First-principles data

With vdW-DF-cx, we obtain for Ba3Al5 [P63/mmc] a density of states within about 0.4 eV of the Fermi level of 0.494 states/eV per atom.
With DFT (PBEsol), we obtain for a neutral v_Ir center in InIrRhZr [I-4m2] (32-atom cell) a density of states within about 0.4 eV of the Fermi level of 0.366 states/eV per atom.
With r2SCAN meta-GGA, we obtain for Cu3Sr [R-3m] a density of states within about 0.4 eV of the Fermi level of 0.376 states/eV per atom.
Calculations on a neutral v_Sn center in GaPt4Sn [P4/mmm] (24-atom cell) with HSE03 yield a density of states within about 0.4 eV of the Fermi level of 0.332 states/eV per atom.
Calculations on a neutral v_Si center (site 6 of 7) in ordered Sn0.125Si0.875 [P2_1/m] (32-atom cell) with TM yield a density of states within about 0.4 eV of the Fermi level of 0.161 states/eV per atom.
Calculations on GeN2Sc3 [P6_3/mmc] with DFT (PBEsol) yield a density of states within about 0.4 eV of the Fermi level of 0.225 states/eV per atom.
Calculations on AuGeLa2 [P2_1/m] with DFT (PBEsol) yield a density of states within about 0.4 eV of the Fermi level of 0.959 states/eV per atom.
With OFR2, we obtain for Ge4Ni11S16Sb [I-4m2] a density of states within about 0.4 eV of the Fermi level of 0.752 states/eV per atom.
With r2SCAN meta-GGA, we obtain for a neutral v_Si center (8-fold site) in BaPd6Si4 [P-6m2] (33-atom cell) a density of states within about 0.4 eV of the Fermi level of 0.381 states/eV per atom.
With r2SCAN meta-GGA, we obtain for a neutral v_Hf center in CrHf2Rh [P4/mmm] (32-atom cell) a density of states within about 0.4 eV of the Fermi level of 0.589 states/eV per atom, a spin polarisation near the Fermi level of -51.12 %, a net spin moment of the cell of 11.87 μB and a largest spin moment on one atom of 2.433 μB.
Calculations on FeNb17S18 [R3m] with HSE06 hybrid DFT yield a density of states within about 0.4 eV of the Fermi level of 0.466 states/eV per atom.
With AM05, we obtain for Ca2Cu4Si3P [P4mm] a density of states within about 0.4 eV of the Fermi level of 0.262 states/eV per atom.
Calculations on Sc substituting for Cu in T′-La2CuO4 [I4/mmm] (1 in 5) with DFT (PBEsol) yield a density of states within about 0.4 eV of the Fermi level of 0.090 states/eV per atom.
Calculations on a neutral v_Zn center (next to 2 Hf and 10 Zn) in HfZn8 [I4/mmm] (27-atom cell) with HSE06 hybrid DFT yield a density of states within about 0.4 eV of the Fermi level of 0.291 states/eV per atom.
With GAM, we obtain for calcium digermanide [P-3m1] a density of states within about 0.4 eV of the Fermi level of 0.244 states/eV per atom.
With PBEsol+SOC, we obtain for Co2Fe9Pt [P4/mmm] a density of states within about 0.4 eV of the Fermi level of 0.735 states/eV per atom, a largest spin moment on one atom of 2.712 μB and a largest orbital moment on one atom, in size of 0.101 μB.
Calculations on a Zn_Pd center in AuPdRhZr [Pmmm] (1 in 8) with SG4 yield a density of states within about 0.4 eV of the Fermi level of 0.573 states/eV per atom.
Calculations on a Co_Rh center (site 4 of 4) in Rh9W2Zn [P4/mmm] (11.1% Co) with HSE06 hybrid DFT yield a density of states within about 0.4 eV of the Fermi level of 0.479 states/eV per atom.
Calculations on a Cl_Se center (site 2 of 2) in NbS6Se2W3 [P3m1] (1 in 8) with MGGAC yield a density of states within about 0.4 eV of the Fermi level of 0.286 states/eV per atom.
Calculations on a Pt_Fe center (site 2 of 4) in Fe4MnNi4Pd [P4mm] (25% Pt) with r2SCAN meta-GGA yield a density of states within about 0.4 eV of the Fermi level of 0.791 states/eV per atom, a spin polarisation near the Fermi level of -59.34 % and a largest spin moment on one atom of 3.895 μB.
With r2SCAN meta-GGA, we obtain for Ge substituting for Ga in Fe6Ga2B [P31m] (1 in 6) a density of states within about 0.4 eV of the Fermi level of 0.493 states/eV per atom, a spin polarisation near the Fermi level of -59.31 %, a net spin moment of the cell of 44.45 μB and a largest spin moment on one atom of 2.724 μB.
Calculations on AuCu2InS4 [I-42m] with AM05 (remark: doubtful: the average over energy may be far from the value at the Fermi level itself, and can even change the other way) yield a density of states within about 0.4 eV of the Fermi level of 0.566 states/eV per atom.
With HSE06 hybrid DFT, we obtain for a Hf_Ta center (12-fold site) in B2Ta3 [P4/mbm] (1 in 24) (remark: doubtful: the average over energy may be far from the value at the Fermi level itself, and can even change the other way) a density of states within about 0.4 eV of the Fermi level of 0.238 states/eV per atom.
With r2SCAN meta-GGA, we obtain for Ga substituting for Al in MgPt9Al2 [P4/mmm] (1 in 8) a density of states within about 0.4 eV of the Fermi level of 0.622 states/eV per atom.